Within the study of a defect in HSE06 (with r2SCAN+rVV10's lattice and size correction), hafnium substituting for strontium in trigonal Sr2SeBr2 in P-3m1 is found to have a donor level below the CBM (HSE06) of 0.95 eV, a defect acceptor ionization energy E_A − E_V calculated with HSE06 of 4.09 eV and a deepest defect level from the nearest band edge (HSE06) of 1.83 eV.

The antimony vacancy in orthorhombic Ba2ZnSb2 in Ibam was studied in a hydrogen-like model (on r2SCAN+rVV10's band mass) (remark: a hydrogen-like estimate), where its donor level below the CBM (HSE06) equals 0.03 eV.